Computed values

Crystal	Case	Theory	Remark	Unrelaxed charge transition level from E_VBM, +1 → 0 in the +1 geometry [eV]	EC − Et, vertical transition +1 → 0 [eV]	Unrelaxed charge transition level from E_VBM, 0 → +1 in the 0 geometry [eV]	EC − Et, vertical transition 0 → +1 [eV]	Unrelaxed charge transition level from E_VBM, 0 → -1 in the 0 geometry [eV]	EC − Et, vertical transition 0 → -1 [eV]
HfO2 glass	Ir-on-Hf substitution (Ir_Hf), averaged over sites	HSE06	this method missed its lab check; a learned potential made the glass	3.05	2.57	0.75	4.87	3.56	2.06